hybrid DFT (HSE06) run on elemental silicon-I, substitutional Ba impurity, +1 charge state, spin 1/2, Ba relaxed off-center (remark: from a small supercell, whose images affect the defect strongly) finished: distance from Ba to Si (the nearest Si among the neighbors of Ba and of its starting site) = 3.00 Å, distance from Ba to Si (the 2nd nearest Si among the neighbors of Ba and of its starting site) = 3.01 Å, distance from Ba to Si (the 3rd nearest Si among the neighbors of Ba and of its starting site) = 3.10 Å, distance from Ba to Si (the 4th nearest Si among the neighbors of Ba and of its starting site) = 3.12 Å, distance from Ba to Si (the 5th to 6th nearest Si among the neighbors of Ba and of its starting site) = 3.24 Å